DFT results

1. alpha-Ta₂C (P3̄m1), sheared by +2.4% between the [112̄0] and [11̄00] axes: HSE06 hybrid DFT theoretical band gap 0.00 eV; vs lab value: unstrained Ta2C (P-3m1): band gap = 0 eV (a metal, no gap)
2. Rb₃SeF (Pm3̄m): DD-RSH-CAM theoretical band gap 3.88 eV
3. Ta₃NbW₂Ag₂ (Pmm2): OFR2 theoretical band gap 0.00 eV
4. TlAsF6 (R-3): QSGW theoretical band gap 9.68 eV
5. Mn₅Ni (P6̄2m): HSE06 hybrid DFT theoretical band gap 0.00 eV
6. CSi₅ (P2/m): revM11 (remark: doubtful) theoretical band gap 0.87 eV
7. CsHF (C2/m): SOGGA theoretical band gap 5.63 eV
8. In₂TeS₄ (C2/m), (001)-plane biaxial strain: -2.25%, cell clamped out of plane: RS-DDH theoretical band gap 1.87 eV
9. Cu₂Al₂SeS₃ (C2): HISS theoretical band gap 3.48 eV
10. PoGa₂S₄ (I4/m): DFT-LDA theoretical band gap 1.35 eV
11. Pb₄Cd₂S₃Se₃ (C2/m): DFT-LDA theoretical band gap 0.49 eV
12. PtNiCuAl₃ (P3m1): HSE06 hybrid DFT theoretical band gap 0.00 eV
13. YFe₂Ga₂C (P4/mmm): HISS theoretical band gap 0.00 eV
14. Mg5ZnO6 (R32), +1% biaxial strain in the (0001) plane, other dimensions held: M06-SX theoretical band gap 4.64 eV
15. Hf₅S₃Se₅Te₂ (P3m1), +3% equibiaxial strain in (0001): DFT-LDA theoretical band gap 0.00 eV
16. Sn₂ZrSe₅Te (Cm): rev-vdW-DF2 theoretical band gap 0.00 eV